Calculated properties

With DFT (LDA), we obtain for Zr2W3Re (11-23) [R-3m] a surface energy of 3.29 J/m². Calculations on Ca4As2Se [R-3m] with DFT-r2SCAN yield an energy of formation of -1.59 eV per atom. With DFT-HSE06, we obtain for V2O5 (divanadium pentoxide) [Pnnm] a net moment of 0.00 μB per atom. Calculations on a lithium interstitial in BaVF7 [Pa-3] with DFT-r2SCAN yield a binding energy of one added Li atom of 3.80 eV, a voltage for one added Li atom of 3.80 V, a volume that one added Li atom takes up of 24.9 Å³ and a change of the cell's net moment with one Li atom added of 1 μB.